| compound | system | functional | remark | result |
|---|---|---|---|---|
| F-terminated TiN(111) (a full F monolayer on the sites of the next N layer) | reaction Ru(tmm)(CO)3 → Ru(tmm)(CO)2* + CO (Ru(tmm)(CO)3 = tricarbonyl(trimethylenemethane)ruthenium), 0.93 nm² surface unit cell, gas-phase pressure of 10 Pa | transition-state theory on rev-vdW-DF2//r2SCAN+rVV10 | this method missed its lab check on sticking probabilities; a higher saddle may lie on the way | Arrhenius activation energy referenced to the adsorbed state at 250 °C 1.87 eV; log10 of the first-order rate constant for reaction of the adsorbed species, in s⁻¹, at 250 °C -3.9; log10 of the reaction probability per impingement at T = 250 °C -19.0 |
| β-Si3N4(0001) with 6.0 OH and 6.0 NH per nm² | reaction O-H* + Mo(NtBu)2(NMe2)2 → O-Mo(NtBu)2(NMe2)* + HNMe2 (Mo(NtBu)2(NMe2)2 = bis(tert-butylimido)bis(dimethylamido)molybdenum), 1.50 nm² cell, gas at 10 Pa | transition-state theory on optB88-vdW//r2SCAN+rVV10 | r2SCAN+rVV10 missed its lab check on sticking probabilities; a lower path may exist; the saddle may be that of another motion; the slab has a lower form | Arrhenius activation energy referenced to the adsorbed state at 250 °C 0.08 eV; log10 of the first-order rate constant for reaction of the adsorbed species, in s⁻¹, at 250 °C 11.0; common logarithm of the rate coefficient for the reverse process (per second) at 250 °C 9.5; log10 of the reaction probability per impingement at T = 250 °C 0.0 |
| bare tungsten(110) | reaction HfCp(NMe2)3 → C11H22HfN3* + H* (by C-H scission; HfCp(NMe2)3 = (cyclopentadienyl)tris(dimethylamido)hafnium) at a full inhibitor layer of hexafluoroacetylacetone (enol) (bound by Hhfac → C5HO2F6* + ½ H2; 2.0 per nm²), 1.48 nm² surface unit cell, gas-phase pressure of 10 Pa | transition-state theory on r2SCAN+rVV10 | not checked against measurements; with estimated vibrations | Arrhenius activation energy referenced to the adsorbed state at 250 °C 0.30 eV; log10 of the frequency factor for reaction of the adsorbed molecule in s⁻¹ at 250 °C 8.2; log10 of the first-order rate constant for reaction of the adsorbed species, in s⁻¹, at 250 °C 5.3; log10 of the reaction probability per impingement at T = 250 °C -4.6 |
| amorphous WO3 with 4.1 OH per nm² (a model of tungsten's native oxide) | reaction O-H* + Ru(tmm)(CO)3 → O-Ru(CO)3(tmm·H)* (Ru(tmm)(CO)3 = tricarbonyl(trimethylenemethane)ruthenium), 1.46 nm² cell, gas at 10 Pa | transition-state theory on rev-vdW-DF2//r2SCAN+rVV10 | this method missed its lab check on sticking probabilities; one patch of a glass that a learned potential made | Arrhenius activation energy referenced to the adsorbed state at 250 °C 0.83 eV; log10 of the first-order rate constant for reaction of the adsorbed species, in s⁻¹, at 250 °C 4.6; common logarithm of the rate coefficient for the reverse process (per second) at 250 °C 2.8; log10(r_fwd / s⁻¹) per site at 250 °C, reverse reaction neglected -3.8 |
| amorphous Al2O3 with 7.2 OH per nm² | reaction [C2H3O2]* + Mo(PhEt)2 → [C2H3O2]Mo(PhEt)* + PhEt (Mo(PhEt)2 = bis(ethylbenzene)molybdenum) at a full inhibitor layer of acetic acid (bound by AcOH + OH* → C2H3O2* + H2O; 5.4 per nm²), 1.11 nm² cell, gas at 10 Pa | transition-state theory on rev-vdW-DF2//r2SCAN+rVV10 | not checked against measurements; an unconfirmed saddle; one patch of a glass that a learned potential made; the reference layer relaxed to a lower form; the slab has a lower form; with estimated vibrations | Arrhenius activation energy referenced to the adsorbed state at 250 °C 1.44 eV; log10 of the first-order rate constant for reaction of the adsorbed species, in s⁻¹, at 250 °C -0.9; log10 of the reaction probability per impingement at T = 250 °C -14.0 |
| bare copper(111) | reaction TiBr4 → TiBr3* + Br*, 0.88 nm² surface unit cell, gas-phase pressure of 10 Pa | transition-state theory on r2SCAN+rVV10 | this method missed its lab check on sticking probabilities; a lower path may exist; a structure isn't fully relaxed | Arrhenius activation energy referenced to the adsorbed state at 250 °C 0.13 eV; log10 of the frequency factor for reaction of the adsorbed molecule in s⁻¹ at 250 °C 12.6; log10 of the first-order rate constant for reaction of the adsorbed species, in s⁻¹, at 250 °C 11.4; common logarithm of the rate coefficient for the reverse process (per second) at 250 °C 10.7; log10(r_fwd / s⁻¹) per site at 250 °C, reverse reaction neglected 4.1 |
| a-SiO2 with a surface OH coverage of 4.1 per nm² | reaction O-H* + MoCl5 → O-MoCl4* + HCl, 1.45 nm² surface unit cell, gas-phase pressure of 10 Pa | transition-state theory on r2SCAN+rVV10 | this method missed its lab check on sticking probabilities; a lower path may exist; one patch of a glass that a learned potential made; the slab has a lower form | Arrhenius activation energy referenced to the adsorbed state at 250 °C 0.61 eV; log10 of the frequency factor for reaction of the adsorbed molecule in s⁻¹ at 250 °C 13.2; log10 of the first-order rate constant for reaction of the adsorbed species, in s⁻¹, at 250 °C 7.4; common logarithm of the rate coefficient for the reverse process (per second) at 250 °C 10.0; log10 of the reaction probability per impingement at T = 250 °C -1.0 |
| bare ruthenium(0001) | reaction HfCp(NMe2)3 → C11H22HfN3* + H* (by C-H scission; HfCp(NMe2)3 = (cyclopentadienyl)tris(dimethylamido)hafnium) at a full inhibitor layer of N,N-dimethylaniline (bound by PhNMe2 → C8H10N* + ½ H2; 1.9 per nm²), 1.57 nm² surface unit cell, gas-phase pressure of 10 Pa | transition-state theory on optB88-vdW//r2SCAN+rVV10 | not checked against measurements; with estimated vibrations | Arrhenius activation energy referenced to the adsorbed state at 250 °C 1.29 eV; log10 of the first-order rate constant for reaction of the adsorbed species, in s⁻¹, at 250 °C -4.0; log10 of the reaction probability per impingement at T = 250 °C -15.1 |
| bare molybdenum(110) | reaction Mo(CO)6 → Mo(CO)5* + CO* at a full inhibitor layer of acetylacetone (enol) (bound by Hacac → C5H7O2* + ½ H2; 3.3 per nm²), 1.54 nm² surface unit cell, gas-phase pressure of 10 Pa | transition-state theory on r2SCAN+rVV10 | not checked against measurements; from a constrained structure, not a true saddle; with estimated vibrations | Arrhenius activation energy referenced to the adsorbed state at 250 °C 1.22 eV; log10 of the frequency factor for reaction of the adsorbed molecule in s⁻¹ at 250 °C 9.0; log10 of the first-order rate constant for reaction of the adsorbed species, in s⁻¹, at 250 °C -2.8; common logarithm of the rate coefficient for the reverse process (per second) at 250 °C 8.8; log10(r_fwd / s⁻¹) per site at 250 °C, reverse reaction neglected -11.6 |
| amorphous HfO2 with 6.7 OH per nm² | reaction Hf(NEtMe)4 → HfC12H32N4(H)* (in which the surface's O-H bond parts, with what it took from the surface in brackets; Hf(NEtMe)4 = tetrakis(ethylmethylamido)hafnium) at a full inhibitor layer of butanethiol (bound by BuSH + OH* → C4H9S* + H2O; 3.3 per nm²), 1.19 nm² cell, gas at 10 Pa | transition-state theory on rev-vdW-DF2//r2SCAN+rVV10 | not checked against measurements; from a constrained structure, not a true saddle; one patch of a glass that a learned potential made; the top may be a constrained point on the way into the layer; with estimated vibrations | Arrhenius activation energy referenced to the adsorbed state at 250 °C 0.72 eV; log10 of the first-order rate constant for reaction of the adsorbed species, in s⁻¹, at 250 °C 2.4; common logarithm of the rate coefficient for the reverse process (per second) at 250 °C 2.0; log10(r_fwd / s⁻¹) per site at 250 °C, reverse reaction neglected -7.6 |